DFT results

4H-CSi, Pt(C), polytype 4H, quasicubic carbon lattice site, 1×10^20 charge-neutral defects per cm³ by PBEsol (partly with r²SCAN force constants) + T-matrix and Boltzmann transport (remark: the same calculation in r2SCAN missed its lab check; from a small supercell, whose images affect the defect strongly) => 300 K lattice thermal conductivity k⊥c 108 W/mK, lattice thermal conductivity along the c axis at room temperature 99.9 W/mK
dissociation of adsorbed RhHCl₂ into adsorbed RhCl₂ and H on Rh(111) by harmonic transition-state theory on RPBE//rev-vdW-DF2 => base-10 logarithm of the forward reaction rate constant in s⁻¹ at 200 °C 12.9, base-10 logarithm of the forward reaction rate constant in s⁻¹ at 300 °C 13.0, base-10 logarithm of the forward reaction rate constant in s⁻¹ at 400 °C 13.0, log10 of the reverse rate coefficient in s⁻¹ per surface site at 300 °C, for unit coverages of the reacting species 12.7
(110) silicon with a SiO₂ overlayer, Si dangling bond (backed by three Si, a centre of the Pb family) near the interface, 0.9 Å into the Si from interface 1, total charge 0, reaction: Si• + H2O → Si-OH + H by r²SCAN+rVV10 (remark: one path at one site in one model; the bonds that change differ from those named; the released atom ends up bonded, not free; not checked against measurements) => reverse energy barrier 0.96 eV
free pair of neutral calcium and arsenic atoms, lowest-energy state found, with respect to the isolated atoms by scalar-relativistic Hartree-Fock (remark: not checked against measurements) => interaction energy ΔE_int at 0.2 Å 12020.6 eV, interaction energy ΔE_int at 0.25 Å 7327.4 eV, interaction energy ΔE_int at 0.3 Å 4755.5 eV, interaction energy ΔE_int at 0.35 Å 3267.0 eV, interaction energy ΔE_int at 0.4 Å 2350.3 eV, interaction energy ΔE_int at 0.45 Å 1699.6 eV
RuO4 adsorbed on dried amorphous SiO2, with strained, exposed Si and 1.4 free OH per nm², coverage 0.69 per nm², intact by ωB97M-V//r²SCAN+rVV10 (remark: the same calculation in r2SCAN+rVV10 missed its lab check; one small patch, and a learned potential made the glass; the surface is metastable, as it has a lower form) => E_ads (negative for stable adsorption) -0.71 eV
Sn_Se defect in a free-standing 2H-WSe₂ monolayer by HSE (remark: not checked against measurements) => formation energy when neutral (from α-Sn and solid Se) 3.22 eV
t-phase ZrO₂ (P42/nmc) with 6.25% Gd (cation-site basis) and 1.56% compensating O vacancies (O-site basis), lattice-matched to the polar phase's (001) plane under -3% biaxial strain, own minimum-energy orientation, cation disorder from a single Zr₃₀Gd₂O₆₃ SQS by r²SCAN (remark: not checked against measurements) => ⟨ε∞⟩ 5.02
cubic Al (Fm3̄m), freestanding nanowire (growth direction [110], diameter 0.66 nm), 6 atoms/cell by PBEsol on rescaled r²SCAN geometries (remark: this method missed its lab check on elements' work functions) => work function 4.38 eV
Si₀.₅Ge₀.₅(100)-2×1 with one Cl per dimer atom, post-replacement of 3.3 Cl/nm² with F, cell area 1.23 nm² by r²SCAN+rVV10 (remark: from a provisional projection; one random arrangement of the alloy) => mean ICOHP for F-Si pairs where the added F binds to 1 Si -8.32 eV, ⟨ICOBI⟩(F–Si), added F, CN_Si = 1 0.69
monoclinic P21/c Hf₀.₅Zr₀.₅O₂ with 3.12% cation-site Ba doping and 1.56% of O sites vacant for charge compensation, lattice-matched to the polar phase's (111) plane under -1% biaxial strain, own minimum-energy orientation, cation disorder from a single Zr₁₆Hf₁₅BaO₆₃ SQS by r²SCAN+rVV10 (remark: the monoclinic phase is strongly distorted) => density ρ 7.808 g/cm³, effective polar-mode frequency 265 cm-1
Si-I, Ti(Si), total spin moment of 0 μB in the 0 charge state and 1 μB in the -1 charge state by HSE (remark: from an extrapolated curve; such barriers missed their lab check, and real ones can be far lower) => classical activation energy for electron capture at charge 0, from the CC diagram 0.22 eV
alpha-BeO, Mg(Be), uncharged by HSE => nearest-neighbor Mg–O distance (3 O atoms) 1.84 Å, stretching force constant between magnesium and each of its 3 nearest oxygen atoms 14.0 eV/Å², separation between magnesium and its 4th closest neighboring oxygen atom 1.87 Å, k_stretch(Mg–O) for the 4th nearest O 11.8 eV/Å²